Within PBEsol ΔSCF on HSE06 geometries, an O atom (bonded to 2 Si at 1.63 Å with an angle of 130°; 5.0 Å from the defect's centre; 4.4 Å into the amorphous SiO2 from the interface at the Ga face (0001) of GaN) at an O vacancy (charge 0; 3.6 Å into the amorphous SiO2 from the interface at the Ga face (0001) of GaN) in a stack of SiO2 on the polar faces of GaN (remark: atoms' shifts narrowly missed their lab check; one small model of the interface) is found to have a core-level O 1s binding-energy shift (relative to the same atom without the defect) of -0.09 eV, an initial-state part of the O 1s shift (relative to the same atom without the defect) of -0.06 eV and a final-state (screening) part of the O 1s shift (relative to the same atom without the defect) of -0.03 eV.
The reaction I(g) → I(surface) on I-covered RuAl(110) at a coverage of 12.0 I atoms/nm², starting from the clean surface (1.00 nm² cell) was studied in RPBE//r2SCAN+rVV10 (remark: r2SCAN+rVV10 missed its lab check; a rebuilt layer, which a real surface needn't reach; r2SCAN+rVV10's magnetism here may be an artefact), where its mean reaction energy (from zero up to this coverage) equals -1.66 eV.
Within PBE0-D3(BJ)//ωB97X-D3(BJ), the gas-phase dissociative ionization e⁻ + Mo(NtBu)(NH2) → Mo(NtBu) + NH2⁺ + 2 e⁻ (remark: not checked against measurements; a ground state's spin is unsure) is found to have a thermochemical threshold energy at 0 K of 15.28 eV.
tetragonal LaAuAl3 (I4mm) (r2SCAN structure) was studied in r2SCAN + Boltzmann transport with a constant mean free path (remark: this method missed its lab check), where its ordinary weak-field Hall coefficient at 295 K (negative if electron-like) (field along a) equals 3.65 ×10⁻¹⁰ m³/C, its ordinary weak-field Hall coefficient at 295 K (negative if electron-like) (field along c) equals 4.47 ×10⁻¹⁰ m³/C and its ordinary weak-field Hall coefficient at 295 K (negative if electron-like) (averaged over directions) equals 3.92 ×10⁻¹⁰ m³/C.
gaseous PtBr2⁺ (doublet, cation of: platinum dibromide) was studied in B2GP-PLYP-D3(BJ)//ωB97X-D3(BJ) (remark: a ground state's spin is unsure), where its electronic energy of the quartet relative to the doublet equals 0.23 eV.
Within DFT-PBEsol, HfO2 in the monoclinic P21/c phase with cation-site fractions of 6.25% Al and 3.12% Si and a compensating O-site vacancy fraction of 1.56% (stress-free, one quasi-random Hf29Al2SiO63 cell) is found to have a mean static permittivity (at fixed strain) of 18.8, a lowest principal static permittivity (at fixed strain) of 15.8, a middle principal static permittivity (at fixed strain) of 18.1 and a highest principal static permittivity (at fixed strain) of 22.6.
Within r2SCAN+rVV10, SiHMe3 adsorbed on a free monolayer of WSe2 (coverage 0.66 per nm², intact) is found to have a net Bader charge on the adsorbate of -0.02 e and a vacuum level shift on adsorption of 0.10 eV.
Within DFT-r2SCAN, an O atom (bonded to 2 In and 2 Zn; 3.84 Å from the defect) at interstitial H (charge +1; as a hydroxyl; nearest metals Zn at 2.3 Å, Zn at 2.4 Å, In at 2.4 Å, Zn at 2.4 Å and In at 2.8 Å) in a-InZnO (In:Zn = 1:2) (remark: not checked against measurements; a learned potential made the glass; without the cell's charged background, about 0.2 eV higher per unit of positive charge; with the core hole its sign may differ) is found to have an initial-state O 1s binding-energy shift (relative to its element's mean in the defect-free film) of 0.24 eV and an initial-state O 1s binding-energy shift (relative to the same atom without the defect) of 0.01 eV.
Within harmonic transition-state theory on RPBE//rev-vdW-DF2, the reaction SiBrI* → SiBr* + I* on Si-terminated Mo3Si(110) is found to have a log10 of the forward rate constant in s⁻¹ (200 °C) of 11.1, a log10 of the forward rate constant in s⁻¹ (300 °C) of 11.4, a log10 of the forward rate constant in s⁻¹ (400 °C) of 11.6 and a log10 of the backward rate constant in s⁻¹ (300 °C, per site at unit coverages) of 9.5.
Within transition-state theory on HSE06-D3(BJ)//r2SCAN+rVV10 with a ωB97M-V cluster correction, the reaction H* + H* → H2(g) (recombinative desorption) at the two atoms of one dimer (Ge-H and Ge-H) on H-covered Si(001)-2×1, with its top three layers of Ge (2.36 nm² cell) (remark: r2SCAN+rVV10 missed its lab check on barriers; a higher saddle may lie on the way; other bonds change too; the surface rearranged as it relaxed) is found to have a log10 of the rate constant of crossing the barrier in s⁻¹ (400 °C) of -4.6, a log10 of the rate constant of crossing the barrier in s⁻¹ (600 °C) of -0.4, a log10 of the rate constant of crossing the barrier in s⁻¹ (800 °C) of 2.3 and a log10 of the rate constant of crossing the barrier in s⁻¹ (1000 °C) of 4.1.
Within r2SCAN+rVV10, RuO4 adsorbed on a full inhibitor layer of butanal (bound by butanal → C4H7O* + ½ H2; 5.6 per nm²) on bare TiN(100) slab (1.78 nm² cell) (remark: not checked against measurements; the adsorbed precursor is ionized, so this holds only at about one per cell) is found to have a molecular adsorption energy (negative if bound) of -1.06 eV.
the GaCl + NH2 dissociation channel of the isolated GaCl(NH2) molecule was studied in B2GP-PLYP-D3(BJ)//ωB97X-D3(BJ) (remark: not checked against measurements), where its bond dissociation energy at 0 K equals 1.37 eV.
Within harmonic transition-state theory on rev-vdW-DF2, Ta(CH3)3Cl2* + AlH3* → Ta(CH3)3Cl* + AlH3Cl* on Al3Ta(110) (Al termination) (remark: this method missed its lab check on barriers; an adsorbed state has a lower form, perhaps behind a barrier; a lower path, on which other bonds change too, may exist) is found to have a log10 of the forward rate constant in s⁻¹ (200 °C, per site at unit coverages) of 2.3, a log10 of the forward rate constant in s⁻¹ (300 °C, per site at unit coverages) of 4.0 and a log10 of the forward rate constant in s⁻¹ (400 °C, per site at unit coverages) of 5.2.
the elementary step *Hf(N(CH3)2)2 → *Hf(N(CH3)2) + *N(CH3)2 over the Hf–N-terminated HfN (100) facet was studied in r2SCAN+rVV10//rev-vdW-DF2 (remark: the same calculation in rev-vdW-DF2 missed its lab check; the program warned about an electronic state), where its activation barrier from the adsorbed reactant equals 1.59 eV.
Within HSE06 on r2SCAN+rVV10 geometries, ZrO2 in the tetragonal P42/nmc phase with 3.12% calcium and 3.12% molybdenum substitution on the cation sublattice (stress-free, one quasi-random Zr30CaMoO64 cell) (remark: not checked against measurements) is found to have a calculated band gap (counting any defect levels) of 3.71 eV.
Within ωB97M-V//ωB97X-D3(BJ), the gas-phase dissociation Cu(OAc)2⁺ → Cu(OAc) + OAc⁺ (rearranged) (remark: not checked against measurements) is found to have a dissociation energy at 0 K of 1.96 eV.
Within transition-state theory on rev-vdW-DF2//r2SCAN+rVV10, bis(cyclopentadienyl)ruthenium adsorbed on a full inhibitor layer of pyridine (bound by pyridine → pyridine*; 2.5 per nm²) on bare (0001) face of ruthenium (1.57 nm² cell, gas at 10 Pa) (remark: not checked against measurements; with estimated vibrations) is found to have a log10 of the equilibrium fractional coverage by the intact molecule, ignoring reactions (250 °C) of -6.8.
the gas-phase dissociative electron attachment e⁻ + IrMe(CO)4 → Ir(CO)4 + CH3⁻ was studied in B2GP-PLYP-D3(BJ)//ωB97X-D3(BJ) (remark: not checked against measurements), where its thermochemical threshold energy at 0 K equals 2.42 eV.
Within HSE06 (relaxed in HSE06), two H sitting in one O vacancy of amorphous In-Ga-Zn oxide having In:Ga:Zn = 3:1:2 (7 sampled sites that can trap electrons, Fermi level at the conduction band minimum) (remark: a learned potential made the glass; not checked against measurements) is found to have a share of sites whose stable charge is +2 of 100 %.
Within PBEsol on HSE06 geometries, a missing oxygen atom in alpha-quartz germanium oxide (P3_121) (charge +1, spin 1/2, about C1 symmetry, nucleus: O with 2 Ge at 1.74 to 1.77 Å, 1.77 Å from the atom with the most spin, the lower in isotropic coupling's size of 2 such) (remark: this charge is never the stable one) is found to have an isotropic ¹⁷O hyperfine coupling a of -22.3 MHz, an axial ¹⁷O hyperfine coupling b (A∥ = a + 2b) of -22.3 MHz, a quadrupole coupling eQVzz/h of ¹⁷O of -6.49 MHz and a net spin on the atom (in its Voronoi cell) of 0.133 electrons.
Within HSE06-D3(BJ)//r2SCAN+rVV10, the reaction SiHCl3(g) → SiCl3* + H* (dissociative adsorption) at the two atoms of one dimer (bare Si and bare Si) on otherwise Cl-covered Si(001)-2×1 (2.36 nm² cell) (remark: not checked against measurements) is found to have an adsorption energy before reaction (negative if bound) of -0.77 eV and a reaction energy (from the separated reactants to the product) of -2.37 eV.
The reaction Ru(chd)(CO)3 → RuC9H8O3(NH2)* (in which the surface's Si-N bond parts, with what it took from the surface in brackets; Ru(chd)(CO)3 = tricarbonyl(1,3-cyclohexadiene)ruthenium) at a full inhibitor layer of acetic acid (bound by AcOH + NH2* → C2H3O2* + NH3; 4.3 per nm²), less one molecule per cell, on amorphous Si3N4 with 4.3 NH2 and 4.3 NH per 100 Å² of surface (1.16 nm² cell) was studied in r2SCAN+rVV10 (remark: one patch of a glass that a learned potential made; the slab has a lower form), where its reacting O-Si distance at the transition state equals 2.22 Å, its reacting C-N distance at the transition state equals 1.49 Å and its reacting Si-N distance at the transition state equals 1.92 Å.
The reaction O-H* + SiH3Cl → O-SiH3* + HCl on amorphous Si2N2O surface model with NH2, OH and NH groups at respective areal densities of 1.7, 3.4 and 3.4 nm⁻² (1.18 nm² cell, gas at 10 Pa) was studied in transition-state theory on optB88-vdW//r2SCAN+rVV10 (remark: r2SCAN+rVV10 missed its lab check on sticking probabilities; its edge-sharing tetrahedra may be unusually reactive; one patch of a glass that a learned potential made; the slab has a lower form; with estimated vibrations), where its log10 of the net rate per site in s⁻¹, ignoring competing reactions (150 °C) equals -2.8, its log10 of the net rate per site in s⁻¹, ignoring competing reactions (250 °C) equals -2.2, its log10 of the net rate per site in s⁻¹, ignoring competing reactions (350 °C) equals -1.8 and its log10 of the net rate per site in s⁻¹, ignoring competing reactions (450 °C) equals -1.5.
Mo(CO)6 adsorbed on a full inhibitor layer of butyl(dimethylamino)dimethylsilane (bound by SiMe2(nBu)(NMe2) → SiC8H20N* + ½ H2; 2.0 per nm²), less one molecule per cell, on bare (110) face of molybdenum (1.54 nm² cell) was studied in rev-vdW-DF2//r2SCAN+rVV10 (remark: not checked against measurements), where its molecular adsorption energy (negative if bound) equals -0.38 eV.
The reaction O-H* + SiH4 → O-SiH3* + H2 (first ligand exchange) on amorphous SiO2 with 4.1 OH per nm² (1.45 nm² cell) was studied in transition-state theory on r2SCAN+rVV10 (remark: this method missed its lab check on barriers; one patch of a glass that a learned potential made), where its log10 of the rate of crossing the barrier in s⁻¹ (from the gas at 1 Torr, per free site, 100 °C) equals -12.5, its log10 of the rate of crossing the barrier in s⁻¹ (from the gas at 1 Torr, per free site, 200 °C) equals -9.5, its log10 of the rate of crossing the barrier in s⁻¹ (from the gas at 1 Torr, per free site, 300 °C) equals -7.5, its log10 of the rate of crossing the barrier in s⁻¹ (from the gas at 1 Torr, per free site, 400 °C) equals -6.0, its log10 of the rate constant of crossing the barrier in s⁻¹ (from the adsorbed state, 100 °C) equals -7.2 and its log10 of the rate constant of crossing the barrier in s⁻¹ (from the adsorbed state, 200 °C) equals -3.4.
Within scalar-relativistic ωB97M-V, the isolated neutral Ar–Hg diatomic system (lowest electronic state found, relative to the separate atoms) (remark: not checked against measurements) is found to have an interaction energy (2.2 Å apart) of 2.441 eV, an interaction energy (2.4 Å apart) of 1.309 eV, an interaction energy (2.6 Å apart) of 0.689 eV, an interaction energy (2.8 Å apart) of 0.350 eV, an interaction energy (3 Å apart) of 0.166 eV and an interaction energy (3.25 Å apart) of 0.054 eV.
An O atom (neighbours Ga at 1.90 Å (which has 4 O), Ga at 2.04 Å (5 O), Zn at 2.05 Å (4 O); 2.38 Å from the defect) at an O vacancy (charge +2; the missing O was bonded to 2 In, 1 Ga and 1 Zn; nearest metals In at 2.1 Å, Ga at 2.2 Å, Zn at 2.5 Å, Zn at 3.6 Å and In at 3.6 Å) in amorphous In-Ga-Zn oxide (In:Ga:Zn = 1:3:2) was studied in LAK ΔSCF on r2SCAN geometries (remark: not checked against measurements; a learned potential made the glass; without the cell's charged background, about 0.2 eV higher per unit of positive charge), where its core-level O 1s binding-energy shift (relative to its element's mean in the defect-free film) equals 0.16 eV.
the gas-phase ion-pair dissociation e⁻ + OsF5 → OsF4⁺ + F⁻ + e⁻ was studied in ωB97M-V//ωB97X-D3(BJ) (remark: not checked against measurements; a ground state's spin is unsure), where its thermochemical threshold energy at 0 K equals 11.10 eV.
Within DFT-r2SCAN, an In atom (bonded to 5 O and 1 H; to 6 O without the defect; 2.23 Å from the defect) at an O vacancy holding one H (charge +1; as H on metal; the missing O was bonded to 3 In and 1 Ga; nearest metals In at 2.0 Å, In at 2.2 Å, In at 2.3 Å, Ga at 2.9 Å and In at 3.7 Å) in amorphous In-Ga oxide (In:Ga = 3:1) (remark: such values missed their lab check, which had only other elements; a learned potential made the glass) is found to have a quadrupole coupling C_Q of ¹¹⁵In of -124 MHz and a field-gradient asymmetry η of 0.87.
The reaction H* + H* → H2(g) (recombinative desorption) at two bonded surface atoms (Ga-H and N-H) on otherwise bare GaN(10-10) (1.32 nm² cell) was studied in r2SCAN+rVV10 (remark: not checked against measurements), where its reaction energy (to the separated products) equals 1.94 eV, its reaction energy (to the adsorbed products, before desorption) equals 1.77 eV and its desorption energy of the gaseous product equals 0.17 eV.
the reaction CH3CCH* → CH3CC* + H* on Si-terminated MnP-type RhSi(011) (axes b < a < c) was studied in rev-vdW-DF2, where its C-H distance in the transition state (breaking bond) equals 1.60 Å, its magnitude of the transition state's imaginary frequency (rigid slab) equals 779 cm-1, its net Bader charge on the adsorbate in the transition state equals -1.54 e and its zero-point correction to the forward barrier equals -0.15 eV.
H trapped at a vacancy of Ta in TaN (P-62m) (the lowest of the inequivalent Ta sites, H next to 3 Ta and 6 N) was studied in RPBE on rescaled r2SCAN geometries (remark: not checked against measurements), where its binding energy of interstitial H to the vacancy (positive if they attract, without zero-point energy) equals 1.20 eV and its binding energy of interstitial H to the vacancy (positive if they attract, with zero-point energy from r2SCAN) equals 1.21 eV.